Simulation summary

1. MgZrIrIn (space group F-43m): r²SCAN electron effective mass m* 1.06 m₀
2. CuCoS2 (space group R-3m): r²SCAN electron effective mass m* 0.49 m₀
3. CsLiPbSe2 (space group C2/m): PBEsol+D3 electron effective mass m* 0.45 m₀
4. KGeTe3 (space group P-1): HSE06 electron effective mass m* 0.57 m₀
5. CsKCuBrCl6 (space group I-4m2): r²SCAN electron effective mass m* 0.35 m₀
6. WSeO6 (space group R-3): GGA-PBEsol electron effective mass m* 1.00 m₀
7. Y2ScN3 (space group Immm): r²SCAN (remark: doubtful) electron effective mass m* 0.22 m₀
8. Cs2AgBiCl6 (space group I4/m): r²SCAN electron effective mass m* 0.40 m₀
9. ordered Mg0.4Cd0.6Se0.4Te0.6 (space group I-4m2): GGA-PBEsol electron effective mass m* 0.11 m₀
10. ordered InSe0.75S0.25, nanosheet: r²SCAN electron effective mass m* 0.21 m₀
11. ScBi2SbTe6 (space group Pm): rVV10 (remark: doubtful) electron effective mass m* 0.25 m₀
12. KZrSe2F (space group P21/m): LDA (remark: doubtful) electron effective mass m* 0.69 m₀